At the r2SCAN meta-GGA level, tetragonal MgZrPt2Sb2 [I-42d] (at a temperature of 300 K) shows a Λ_median of heat-carrying phonons of 82 nm, a median group velocity of heat-carrying phonons of 2.2 km s⁻¹ and a κ-weighted median phonon relaxation time of 32 ps. According to r2SCAN meta-GGA, cubic Zr6Ir7Al16 [Fm-3m] (remark: without LO-TO splitting) has an ω_max(Γ) of 402 1/cm. At the r2SCAN meta-GGA level, rhombohedral GaF3 shows a one-dimensional rms displacement of Ga atoms at 0 K of 0.036 Å and a one-dimensional rms displacement of F atoms at 0 K of 0.060 Å. According to HSE06 + spin-orbit coupling, conduction electrons in triclinic Ba4ZrN4 [P-1] has a thermoelectric power (TEP) at 900 K with doping of 1e+18 per cubic centimetre of -646 μV/K, a thermoelectric power (TEP) at 900 K with doping of 1e+19 per cubic centimetre of -448 μV/K, a thermoelectric power (TEP) at 900 K with doping of 1e+20 per cubic centimetre of -253 μV/K and a thermoelectric power (TEP) at 900 K with doping of 1e+21 per cubic centimetre of -84 μV/K. According to r2SCAN meta-GGA, orthorhombic LaPdIn4 [Cmcm] has a T_c using a Morel–Anderson pseudopotential μ* of 0.10 of 0.21 K and a T_c using a Morel–Anderson pseudopotential μ* of 0.16 of 0.00 K. At the r2SCAN+rVV10 level, rhombohedral PtSe2 [R-3m] (at a temperature of 300 K) shows an ω at 50% κ_ph accumulation of 71 1/cm and an ω at 90% κ_ph accumulation of 123 1/cm. According to r2SCAN meta-GGA, alumotantite (AlTaO4) (at a temperature of 600 K) has an ω at 50% κ_ph accumulation of 93 1/cm and an ω at 90% κ_ph accumulation of 325 1/cm. According to HSE06 + spin-orbit coupling, monoclinic RhSiTe [P21/c] has a 600 K thermoelectric power (TEP) without doping of 158 μV/K and a 900 K thermoelectric power (TEP) without doping of 127 μV/K.